HgGaAlS3Se (No. 1), neutral hydrogen in an interstitial position (H_i), 35-atom cell, from the pure elements / PBEsol / E_form: 1.28 eV
yttrium indium selenide YInSe2 (No. 160), neutral oxygen in an interstitial position (O_i), 28-atom cell, from the pure elements / r2SCAN / E_form: -2.47 eV